Calculated properties

We ran transition-state theory on optB88-vdW//r2SCAN+rVV10 (no better than guessing on published processes) on the initial uptake of bis(ethylbenzene)molybdenum with no inhibitor on clean Mo(110) surface versus an a-HfO2 surface with 6.7 OH groups per nm² (precursor pressure of 10 Pa) (remark: r2SCAN+rVV10 missed its lab check on sticking probabilities; first steps on ideal surfaces, not a film's selectivity; one patch of a glass that a learned potential made; the limits are for a further step that takes 1 s or no time; this approach missed its lab check on selectivity; uptake on HfO2 may be too low; uptake on Mo(110) may be too high) and found that its lower bound on log10(r_uptake on Mo(110) / r_uptake on HfO2) at 150 °C is 0.0, its lower bound on log10(r_uptake on Mo(110) / r_uptake on HfO2) at 250 °C is 5.8, its lower bound on log10(r_uptake on Mo(110) / r_uptake on HfO2) at 350 °C is 5.8, its upper bound for the uptake rate on Mo(110) relative to that on HfO2, as log10, at 150 °C is 6.9, its upper bound for the uptake rate on Mo(110) relative to that on HfO2, as log10, at 250 °C is 9.4 and its upper bound for the uptake rate on Mo(110) relative to that on HfO2, as log10, at 350 °C is 10.8.